Calculated properties

PET-OMAD-S (machine-learned potential) predicts that Sn2CGe (space group R3m) has an arithmetic mean of the Voigt and Reuss shear moduli of 33.98 GPa, an E$_{VRH}$ of 88.29 GPa, an elastic stiffness constant C$_{11}$ of 110.6 GPa, an elastic stiffness constant C$_{12}$ of 46.96 GPa, an elastic stiffness constant C$_{13}$ of 49.01 GPa and an elastic stiffness constant C$_{33}$ of 156.7 GPa. DFT (PBE) predicts that tetragonal SrFeNO$_2$ (space group P4/mmm) (under 5 GPa pressure) has a net magnetic moment μ of 0.42 μ_B/atom.